Computed values

namansilite (MnNaO6Si2) by r²SCAN+U (remark: without scattering by spins) → lattice thermal conductivity along a at 300 K by the Boltzmann equation in r2SCAN+U 6.98 W/(m K), lattice thermal conductivity along b at 300 K by the Boltzmann equation in r2SCAN+U 7.29 W/(m K), lattice thermal conductivity along c at 300 K by the Boltzmann equation in r2SCAN+U 10.19 W/(m K), lattice thermal conductivity in its best direction at 300 K by the Boltzmann equation in r2SCAN+U 10.27 W/(m K), mean lattice thermal conductivity with one isotope of each element at 300 K by the Boltzmann equation in r2SCAN+U 7.99 W/(m K)